First-principles data

We ran HSE06 on Ba$_2$LaReO$_6$ (I4/m) and found that its heat of formation is -2.64 eV atom⁻¹.

When GdMo$_2$SiC (Cmcm) is calculated with r²SCAN, the magnetic moment is 0.00 Bohr magnetons per atom.

We ran HSE06 on Ni2Zr3S6 (R3) and found that its calculated electronic band gap is 0.71 eV.

When Ba2ZnF6 (I4/mmm) is calculated with PBE0, the calculated E$_g$^dir is 8.92 eV, the calculated density is 5.45 g/cc and the decomposition energy ΔE$_d$ (compound minus competing phases) is 26 meV per atom.

We ran r²SCAN on ZrCuSiAs (P4/nmm) and found that its bulk elastic modulus is 133 GPa.

When Er$_2$Pd$_2$In (P4/mbm) is calculated with GGA-PBE (remark: 4f moments left out), the magnetic moment is 0.00 Bohr magnetons per atom.

When Tl$_2$HgBe$_2$F$_8$ (R-3m) is calculated with r2SCAN+rVV10, the calculated density is 7.21 g/cc, the decomposition energy ΔE$_d$ (compound minus competing phases) is 0 meV per atom and the cohesive energy (E$_{coh}$) is 4.19 eV atom⁻¹.

When Y$_2$Co$_{17}$C (C2/m) is calculated with r²SCAN, the heat of formation is -0.04 eV atom⁻¹.